Within PET-OMat-S (machine-learned potential), monoclinic ordered HfTe0.5Se0.5 in Pc, no. 7 is found to have a Hill-averaged shear modulus GH of 61.55 GPa, a Hill-averaged Young's modulus of 157.3 GPa, a highest phonon frequency at q = 0 for the cell used in the calculation of 217.1 1/cm, a mixing enthalpy with respect to I41md HfSe and I41md HfTe of 54.96 meV/atom, a VRH Poisson's ratio of 0.278 and a polycrystalline longitudinal sound velocity of 4.305 km/s.
Within HSE06, tetragonal Pd2ZnAl in P4/mmm, no. 123 is found to have a cell volume per atom of 14 A^3/atom.
Within HSE06, AlAs (ε_biax = -0.5% in the (111) plane) is found to have a calculated direct band gap of 2.929 eV. Experimentally, unstrained AlAs (F-43m) has a smallest direct gap of 3.13 eV (Gamma-Gamma).
LaYTl2S4 in P2/m (+1.6% biaxial strain in the (001) plane) was studied in MS1, where its energy relative to the unstrained structure equals 3.577 meV/atom and its ⟨σ∥⟩ (tension positive) equals 1.364 GPa.
Within SCAN, rock-salt TiN in Fm-3m is found to have a DOS near EF (about ±0.4 eV) of 0.412 states/eV per atom.
RuAg3 in P-6m2 was studied in HSE06 (remark: doubtful), where its largest local magnetic moment (spin contribution) equals 1.450 μ_B.
Within r²SCAN, orthorhombic InAlTe3 in Cmc21, no. 36 is found to have a calculated direct band gap of 1.016 eV.
Within r²SCAN, tetragonal WCuAl in P4/nmm, no. 129 is found to have a lattice parameter a of 3.171 Å, a cell parameter along the c axis of 8.461 Å, a ρ of 10.71 g/cc, a mean nearest-neighbor separation of 2.584 Å and a mean W–neighbor distance (14 nearest neighbors) of 2.857 Å.
Within LDA, MgK2ZnH5F in I4mm is found to have a cell volume per atom of 12 A^3/atom.
Within GGA-PBEsol, HfTi4NbN6 in P4/mmm is found to have a lowest zone-center optical phonon frequency (negative if imaginary) of 92.96 1/cm.
Within HSE06, tetragonal LaIr2B2N in I4/mmm, no. 139 (+1.6% strain along [001], no Poisson relaxation) is found to have a calculated band gap of 0.0 eV.
orthorhombic ordered In0.25Al0.75Sb in Pmm2, no. 25 (uniaxial [100] strain of -1.6%) was studied in vdW-DF2, where its energy relative to the unstrained structure equals 1.787 meV/atom and its uniaxial stress σ (positive in tension) equals -1.044 GPa.
monoclinic LaTaO4 in P2/c, no. 13 was studied in HSE06, where its calculated band gap equals 5.5 eV.
Within HISS, tetragonal ordered HgS0.2Se0.8 in I-4, no. 82 (keeping the Cd5SSe4 lattice) is found to have a calculated direct band gap of 0.269 eV.
monoclinic LiHg2TlSe2S2 in C2, no. 5 was studied in GGA-PBEsol (remark: without LO-TO splitting), where its top zone-centre optical mode equals 383 1/cm.
trigonal Al3PAsSb in P3m1, no. 156 (ε_biax = +2.4% in the (11-20) plane) was studied in HSE06, where its calculated direct band gap equals 1.020 eV.
Rh2CuZn3 in Cmmm was studied in revTPSS (remark: doubtful: it includes the strain energy of another functional's geometry), where its E_form equals -0.4 eV/atom.
Within HSE06, LaScS2 in R-3m (on the lattice of LaYS2) (remark: without LO-TO splitting) is found to have a top zone-centre optical mode of 252 1/cm.
Within Stillinger-Weber (force field), trigonal Cd3HgS2Se2 in P3m1, no. 156 is found to have an elastic stiffness constant C44 of 28.57 GPa, a VRH Poisson's ratio of 0.265, a polycrystalline longitudinal sound velocity of 4.067 km/s, a transverse acoustic velocity vT in polycrystalline form of 2.300 km/s and an elastic-constant Debye temperature TD of 256.0 K.
tetragonal ordered MgS0.5Te0.5 in I-42d, no. 122 was studied in SevenNet-l3i5+D3(BJ) (machine-learned potential), where its cell volume per atom equals 27 A^3/atom.
KCa2InBr6 in R3 (on the lattice of KSr2InBr6) was studied in B1WC, where its calculated direct band gap equals 4.688 eV.
trigonal Ti3C2N in P-3m1, no. 164 (uniaxial [1-100] strain of +0.8%) was studied in SevenNet-l3i5 (machine-learned potential), where its cell volume per atom equals 10 A^3/atom.
orthorhombic B3N2As in C222, no. 21 was studied in r²SCAN, where its ρ equals 4.537 g/cc, its mean nearest-neighbor separation equals 1.704 Å, its lattice parameter a equals 4.055 Å, its b equals 12.09 Å, its cell parameter along the c axis equals 4.044 Å and its average of the 4 shortest interatomic distances from the As site equals 1.927 Å.
Within SCAN+rVV10, Mg3Hg4S5Se2 in R3m is found to have a cell volume per atom of 25 A^3/atom.
monoclinic Li2LaYTe4 in P2/m, no. 10 was studied in GGA-PBEsol, where its incompressibility equals 35 GPa.
CsKLi2Te2 in P-3m1 was studied in GGA-PBEsol, where its lowest zone-center optical phonon frequency (negative if imaginary) equals 46.58 1/cm, its direction-averaged optical dielectric constant equals 4.623, its mean long-wavelength refractive index equals 2.150 and its signed birefringence (nε − nω) equals -0.017.
trigonal FeIr2 in P-3m1, no. 164 was studied in HSE06, where its DOS near EF (about ±0.4 eV) equals 0.683 states/eV per atom, its electron spin polarization in an energy window around EF equals -6.64 % and its largest local magnetic moment (spin contribution) equals 3.435 μ_B.
RbKAuAs in Ama2 (at 3 GPa) was studied in r2SCAN+D4, where its calculated direct band gap equals 1.202 eV.
monoclinic Nb2V4N3 in C2, no. 5 was studied in LDA, where its calculated band gap equals 0.0 eV.
tetragonal Sr2MnO2F2 in I4/mmm, no. 139 was studied in BLYP (remark: not the ground state), where its total magnetic moment per atom equals 0.5 μB/atom.
tetragonal MgAg2Cu in I4/mmm, no. 139 was studied in PET-OMAD-S (machine-learned potential), where its E_form equals -0.1 eV/atom.
Within SCAN, trigonal ZrTiNbN3 in P312, no. 149 is found to have a DOS near EF (about ±0.4 eV) of 0.508 states/eV per atom.